{"formula": "paraguanajuatite (bismuth selenide)", "case": "+1.5% uniaxial strain along [1-100]", "xc": "HSE06+D3", "mean transverse strain [%]": -0.430}
{"formula": "Pt2 Sn1 Zr1", "sg": "P4_2/mmc, no. 131", "xc": "SevenNet-0 (machine-learned potential)", "remark": "doubtful: it relaxed to a cell whose proportions differ from the given one's by over 8%; without LO-TO splitting", "highest zone-center phonon [cm-1]": 203}
{"formula": "CrSiO3", "sg": "Pmma", "case": "spins parallel", "xc": "DFT-LDA", "remark": "doubtful: it relaxed to a cell whose proportions differ from the given one's by over 8%", "computed band gap [eV]": 0.36}
{"formula": "magnesium chloride", "case": "free-standing 2D crystal, +1% biaxial strain in its plane", "xc": "HSE06 hybrid DFT", "remark": "without LO-TO splitting", "highest zone-center phonon [cm-1]": 389}
{"formula": "Ba3Mg6Pt3Ag2Au", "sg": "Fmm2", "case": "+3% biaxial strain in the (010) plane", "xc": "DFT (PBEsol)", "energy relative to the unstrained cell [meV/atom]": 11.27, "mean in-plane stress, positive in tension [GPa]": 2.504}
{"formula": "KCO2H", "sg": "Cmcm", "case": "+2% biaxial strain in the (100) plane", "xc": "DFT (PBEsol)", "hole mass (harmonic mean over directions) [m_e]": 2.180, "median energy of the optical transitions [eV]": 11.76, "energy relative to the unstrained cell [meV/atom]": 0.721, "mean in-plane stress, positive in tension [GPa]": 0.639}
{"formula": "ordered In0.25Al0.75Sb0.625As0.375", "sg": "P3m1, no. 156", "xc": "HSE06 hybrid DFT", "computed smallest direct gap [eV]": 0.344}
{"formula": "Au2 Cr1", "sg": "Pnma, no. 62", "case": "at 12 GPa", "xc": "DFT (PBEsol)", "longest distance from Au to its first shell of neighbours [Å]": 2.822, "change in volume [%]": -6.538}
{"formula": "In3 Pt1", "sg": "I4/mmm, no. 139", "xc": "HSE12", "computed band gap [eV]": 0.00}
{"formula": "Mg2Hf2SbAs", "sg": "Cmcm", "case": "-0.5% biaxial strain in the (001) plane", "xc": "DFT (PBEsol)", "volume [Å³/atom]": 20.9}
{"formula": "IrNi8", "sg": "I4/mmm", "xc": "DFT (PBEsol)", "density of states within about 0.2 eV of the Fermi level [states/eV per atom]": 1.510, "spin polarisation near the Fermi level [%]": -57.55, "shear modulus (Hill average) [GPa]": 110.2, "Young's modulus (Hill average) [GPa]": 286.9, "elastic constant C11 [GPa]": 419.9, "elastic constant C12 [GPa]": 111.9}
{"formula": "Ag3 Ga2 Sr1", "sg": "P6/mmm, no. 191", "xc": "DFT-LDA", "computed band gap [eV]": 0.00}